1. a single Nb adatom at a B step (with a triangular microfacet) of Al(111): GGA-PBEsol (remark: the same calculation in r2SCAN+rVV10 missed its lab check on barriers; the adatom is metastable, as it's lower once it enters or rearranges the surface; it may sink or react before it hops; the adatom is partly embedded, or the surface buckles under it) hop barrier for an adatom attached at the step's foot, moving along the step 0.246 eV
2. Pt monomer at an A step (square microfacet) on Zn(0001): RPBE (remark: the same calculation in r2SCAN+rVV10 missed its lab check on barriers; the adatom is metastable, as it's lower once it enters or rearranges the surface; probably depends on the cell's size) hop barrier for an adatom attached at the step's foot, moving along the step 0.107 eV
3. isolated Co adatom at a close-packed step edge of V(110): r2SCAN+rVV10 (remark: this method missed its lab check on barriers; the adatom is metastable, as it's lower once it enters or rearranges the surface; functionals disagree on its spin) hop barrier for an adatom attached at the step's foot, moving along the step 0.284 eV, E_ES (hopping), descent saddle relative to terrace saddle 1.335 eV, saddle-point energy for step descent by exchange relative to the terrace-diffusion saddle point 0.384 eV
4. one W adatom at the triangular-microfaceted B step of the Pd(111) surface: RPBE (remark: the same calculation in r2SCAN+rVV10 missed its lab check on barriers; the adatom is metastable, as it's lower once it enters or rearranges the surface; it may sink or react before it hops; the slab's magnetism may be an artefact) hop barrier for an adatom attached at the step's foot, moving along the step 0.146 eV
5. Pt monomer at an A step (square microfacet) on Ti(0001): GGA-PBEsol (remark: the same calculation in r2SCAN+rVV10 missed its lab check on barriers) hop barrier for an adatom attached at the step's foot, moving along the step 0.345 eV
6. a single Mo adatom at a close-packed step of Au(100): GGA-PBEsol (remark: the same calculation in r2SCAN+rVV10 missed its lab check on barriers; the adatom is metastable, as it's lower once it enters or rearranges the surface) hop barrier for an adatom attached at the step's foot, moving along the step 0.605 eV